Computed values

Q: What does r2SCAN+rVV10 give for RbLaS2 (R-3m)?
A: The formation enthalpy is -2.19 eV/atom.